compound, case, theory, remark, result
zircon-type HfSiO4, "Y_{Hf}-P_{Si} pair, charge -1, spin 1/2, about C1 symmetry, nucleus: Si with 4 O at 1.62 to 1.63 Å, 5.47 Å from the atom with the most spin", r²SCAN on HSE06 geometries, this charge is never the stable one, ∫(ρ↑ − ρ↓) dV over the atom's Voronoi cell 0.001 electrons
InP, "point defect As_{In}, charge +1, spin 1/2, about Td symmetry, nucleus: P with 4 In at 2.56 to 2.57 Å, 4.23 Å from the atom with the most spin, mean of 12 alike", HSE06, -, ∫(ρ↑ − ρ↓) dV over the atom's Voronoi cell 0.011 electrons; integrated s spin density inside the atomic PAW sphere 0.001 electrons; atomic p spin population ρp (PAW sphere) 0.005 electrons
bare Ag(111), "reaction TiCl4 → TiCl3* + Cl* (dissociative adsorption), 1.15 nm² cell", r²SCAN+rVV10, a structure isn't fully relaxed, Bader charge of the reacting Ag atom at the transition state 0.13 e; Bader charge of the reacting Ti atom at the transition state 1.80 e; Bader charge of the reacting Cl atom at the transition state -0.59 e
substitutional chlorine impurity (Cl_O) in an amorphous oxide of Ga and Zn in the atomic ratio 1:5, in place of an O atom that had two Ga neighbors at 1.80 and 1.82 Å and one Zn neighbor at 1.96 Å, r²SCAN, a learned potential made the glass; not checked against measurements; one site in one model; includes a lasting rearrangement of the glass, "incorporation energy of ½Cl2 into the O vacancy (initial charge 0, final charge +1, Fermi energy at the CBM, negative if exothermic) -2.44 eV; incorporation energy of ½Cl2 into the O vacancy (initial charge +2, final charge +1, Fermi energy at the CBM, negative if exothermic) -3.42 eV"